Simulation summary

Formula, Symmetry, System, Theory, Result
tetragonal Ni₂PtMnN, P4/mmm, collinear up-up-down state, WC, mean density of states in a window of roughly ±0.4 eV centred on E_F 0.945 states/eV per atom; spin polarisation near the Fermi level -5.20 %; highest spin magnetic moment among all atomic sites 3.098 μB; energy difference ΔE with respect to the FM-initialised solution -47.20 meV per Mn atom
rhombohedral In₂AgSn₂Co₃, R3m, -, BEEF-vdW, theoretical bandgap 0.00 eV
triclinic BiAs₇O₁₂, P1, -, HSE06+D3(BJ), theoretical smallest direct gap 3.646 eV
tetragonal IrRbCsCl₄Br₂, I4̄m2, under biaxial strain of +3.6% in the (001) plane, r²SCAN, ε_⊥ (normal to the (001) plane) -4.412 %